Ba2SrInO in P4/mmm / GGA-PBEsol / wavenumber of the lowest-lying optical phonon at the Brillouin zone centre (negative if imaginary) 51.47 cm-1
MgTiPtZn in F-43m / GGA-PBEsol / wavenumber of the lowest-lying optical phonon at the Brillouin zone centre (negative if imaginary) 103.8 cm-1 / λ_ep 0.447 / conduction-electron mean free path at 300 K 10.67 nm
TeSe2 in C2, uniaxial strain ε = +0.8% along [010] / HSE06+D3 / wavenumber of the lowest-lying optical phonon at the Brillouin zone centre (negative if imaginary) 94.30 cm-1
ordered SnS0.5Te0.5 in R-3m, P = 2 GPa / r²SCAN+rVV10 / wavenumber of the lowest-lying optical phonon at the Brillouin zone centre (negative if imaginary) -36.47 cm-1
CaMgAsCl in R-3m, at 1.5 GPa / HSE06+D3 / wavenumber of the lowest-lying optical phonon at the Brillouin zone centre (negative if imaginary) 76.64 cm-1
Zr3SiSe in Cmcm / MACE-MPA-0 (machine-learned potential) / wavenumber of the lowest-lying optical phonon at the Brillouin zone centre (negative if imaginary) 59.73 cm-1
In2Ge2Te7 in Fd-3m / GGA-PBEsol / wavenumber of the lowest-lying optical phonon at the Brillouin zone centre (negative if imaginary) -43.95 cm-1
CuAu-type NbIr, biaxially strained by -1.6% in the (110) plane / r²SCAN / wavenumber of the lowest-lying optical phonon at the Brillouin zone centre (negative if imaginary) 146.8 cm-1
TiSi3Ge4 in Pm / r²SCAN / wavenumber of the lowest-lying optical phonon at the Brillouin zone centre (negative if imaginary) 68.67 cm-1
rock-salt indium monophosphide in Fm-3m, under biaxial strain of +1% in the (110) plane, other dimensions fixed / vdW-DF-C09 / wavenumber of the lowest-lying optical phonon at the Brillouin zone centre (negative if imaginary) 152.8 cm-1
RbCdYF6 in P312, in the RbCdBiF6 lattice / GGA-PBEsol / wavenumber of the lowest-lying optical phonon at the Brillouin zone centre (negative if imaginary) 62.88 cm-1 / mean electronic dielectric constant ε_∞ 2.037 / orientationally averaged refractive index in the long-wavelength limit 1.427 / Δn (n_e − n_o) -0.076
CdZn5S4Se2 in P3m1, P = 1 GPa / r²SCAN / wavenumber of the lowest-lying optical phonon at the Brillouin zone centre (negative if imaginary) 30.55 cm-1 / mean electronic dielectric constant ε_∞ 5.762 / orientationally averaged refractive index in the long-wavelength limit 2.400